- gas-phase dissociation Al(NMe2)2 → Al(NMe2) + NMe2: r2SCAN-D4//ωB97X-D3(BJ) (remark: not checked against measurements) 0 K bond dissociation energy 2.06 eV
- gas-phase dissociation HfCl(OMe)2 → HfCl(OMe) + OCH3: ωB97M-V//ωB97X-D3(BJ) (remark: not checked against measurements; the spin-orbit correction may lower a closed shell slightly too much) 0 K bond dissociation energy 4.89 eV
- gas-phase dissociation SbMe2(NCO) → SbMe2 + NCO: PBE0-D3(BJ)//ωB97X-D3(BJ) (remark: not checked against measurements) 0 K bond dissociation energy 3.49 eV
- CBr + I channel of gas-phase CBrI dissociation: ωB97M-V//ωB97X-D3(BJ) (remark: not checked against measurements) 0 K bond dissociation energy 1.92 eV
- gas-phase dissociation Ge(CH2tBu)Cl3 → GeCl3 + CH2tBu: B2GP-PLYP-D3(BJ)//ωB97X-D3(BJ) (remark: not checked against measurements) 0 K bond dissociation energy 3.31 eV
- loss of NH3 from TiF3(NH3) to give TiF3 in the gas phase: B2GP-PLYP-D3(BJ)//ωB97X-D3(BJ) (remark: not checked against measurements) 0 K bond dissociation energy 1.04 eV
- gas-phase dissociation GaCpCl2 → GaCl2 + Cp: B2GP-PLYP-D3(BJ)//ωB97X-D3(BJ) (remark: not checked against measurements) 0 K bond dissociation energy 2.75 eV
- the gas-phase dissociation Cu(nacnac)(CO) → Cu(nacnac) + CO, nacnac: N,N'-dimethyl-2,4-pentanediiminato: r2SCAN-D4//ωB97X-D3(BJ) (remark: not checked against measurements) 0 K bond dissociation energy 1.84 eV
- CoCl2 + H channel of gas-phase CoHCl2 dissociation: PBE0-D3(BJ)//ωB97X-D3(BJ) (remark: not checked against measurements) 0 K bond dissociation energy 1.14 eV
- gas-phase dissociation GaCl3(py) → GaCl2(py) + Cl, py: pyridine: r2SCAN-D4//ωB97X-D3(BJ) (remark: not checked against measurements) 0 K bond dissociation energy 4.42 eV
- gas-phase dissociation GaMeF → GaMe + F: B2GP-PLYP-D3(BJ)//ωB97X-D3(BJ) (remark: not checked against measurements) 0 K bond dissociation energy 4.05 eV
- gas-phase dissociation Mo(CNMe) → Mo + CNMe, CNMe: methyl isocyanide: B2GP-PLYP-D3(BJ)//ωB97X-D3(BJ) (remark: not checked against measurements; a ground state's spin is unsure; spin-contaminated) 0 K bond dissociation energy 0.63 eV
- gas-phase dissociation GaH2Et → GaH2 + C2H5: PBE0-D3(BJ)//ωB97X-D3(BJ) (remark: not checked against measurements) 0 K bond dissociation energy 2.89 eV
- SiHCl + H channel of gas-phase SiH2Cl dissociation: ωB97M-V//ωB97X-D3(BJ) (remark: not checked against measurements) 0 K bond dissociation energy 2.37 eV
- Ta(O)H + O channel of gas-phase TaO2H dissociation: B2GP-PLYP-D3(BJ)//ωB97X-D3(BJ) (remark: not checked against measurements; a ground state's spin is unsure) 0 K bond dissociation energy 7.40 eV
- loss of N2 from Ir(CO)(N2) to give Ir(CO) in the gas phase: B2GP-PLYP-D3(BJ)//ωB97X-D3(BJ) (remark: not checked against measurements) 0 K bond dissociation energy 1.18 eV
- gas-phase fragmentation of Al(NH3) into atomic aluminum and NH3: r2SCAN-D4//ωB97X-D3(BJ) (remark: not checked against measurements; a structure keeps a stray imaginary mode) 0 K bond dissociation energy 0.56 eV
- gas-phase dissociation AlMe(SiH3) → AlMe + SiH3: B2GP-PLYP-D3(BJ)//ωB97X-D3(BJ) (remark: not checked against measurements) 0 K bond dissociation energy 1.46 eV
- gas-phase dissociation CHF=CF → CHF + CF, parent molecule: 1,2-difluorovinyl radical: ωB97M-V//ωB97X-D3(BJ) (remark: not checked against measurements) 0 K bond dissociation energy 4.35 eV
- splitting of PtI(g) into atomic platinum and atomic iodine: CCSD(T)//ωB97X-D3(BJ) (remark: not checked against measurements; includes a large, rough spin-orbit shift; a ground state's spin is unsure) 0 K bond dissociation energy 2.49 eV
- gas-phase dissociation GaMe3(NHMe2) → GaMe3 + HNMe2: B2GP-PLYP-D3(BJ)//ωB97X-D3(BJ) (remark: not checked against measurements) 0 K bond dissociation energy 0.91 eV
- gas-phase dissociation Ir(iPr-amd)(CO) → Ir(iPr-amd) + CO, iPr-amd: N,N'-diisopropylacetamidinato: B2GP-PLYP-D3(BJ)//ωB97X-D3(BJ) (remark: not checked against measurements) 0 K bond dissociation energy 3.39 eV
- gas-phase dissociation ZnEt(vinyl) → ZnEt + C2H3: r2SCAN-D4//ωB97X-D3(BJ) (remark: not checked against measurements) 0 K bond dissociation energy 3.16 eV
- gas-phase dissociation CuCl(SMe2) → CuCl + Me2S: ωB97M-V//ωB97X-D3(BJ) (remark: not checked against measurements) 0 K bond dissociation energy 1.70 eV